DFT results

Task: estimate the HSE result for AlBN2 (P-6m2) (P = 3 GPa).
Answer: theoretical minimum direct band gap 3.365 eV

Q: What does LDA give for Ni2AlAs (Pmn21) ((001) biaxial strain, ε = -0.8%)?
A: The volume per atom is 12.5 Å3/atom.